DFT results

r2SCAN+rVV10 run on amorphous GeSe, reaction Ge-Ge + H2 → Ge-H + H-Ge of one molecule with one Ge-Ge bond, at one 2.5 Å bond picked for a low product, with the attacked Ge bonded to 3 Se and 1 Ge, and the leaving Ge to 4 Ge at angles of 82°, 107° and 112° to the bond, at the transition state (remark: a learned potential made the glass) finished: atoms-in-molecules (AIM) charge on the Ge undergoing attack = 1.02 e, AIM charge on the departing germanium atom = 0.02 e, QTAIM charge of the molecule's attacking H atom = -0.08 e, Bader charge q(H) of the transferred atom = 0.02 e
r2SCAN+rVV10 run on a-GeO2, reaction Ge-O + NH3 → Ge-NH2 + H-O of one molecule with one Ge-O bond, at the saddle point for breaking one 1.75 Å bond between the attacked Ge (bonded to 4 O) and the leaving O (bonded to 2 Ge, bond angle 160°), selected for its low transition state (remark: a learned potential made the glass; the product is barely a minimum) finished: atoms-in-molecules (AIM) charge on the Ge undergoing attack = 2.42 e, AIM charge on the departing oxygen atom = -1.30 e, Bader charge q of the N from the incoming molecule = -1.35 e, Bader charge q(H) of the transferred atom = 0.59 e
r2SCAN+rVV10 run on a-GeS2, reaction Ge-S + HCl → Ge-Cl + H-S of one molecule with one Ge-S bond, prior to exposure to the molecule, single site chosen for low TS energy: bond length 2.35 Å, attacked Ge bound to 2 S, leaving S bound to 2 Ge at 83° to the bond (remark: a learned potential made the glass) finished: atoms-in-molecules (AIM) charge on the Ge undergoing attack = 0.88 e, AIM charge on the departing sulfur atom = -0.76 e
r2SCAN+rVV10 run on a-GeSe2, reaction Ge-Se + NH3 → Ge-NH2 + H-Se of one molecule with one Ge-Se bond, unreacted molecule beside one Ge–Se bond (2.37 Å, chosen for a low saddle-point energy), Ge under attack 4-fold coordinated by Se, leaving Se 2-fold by Ge at 101° to the bond (remark: a learned potential made the glass) finished: atoms-in-molecules (AIM) charge on the Ge undergoing attack = 1.14 e, AIM charge on the departing selenium atom = -0.50 e, Bader charge q of the N from the incoming molecule = -1.27 e, Bader charge q(H) of the transferred atom = 0.44 e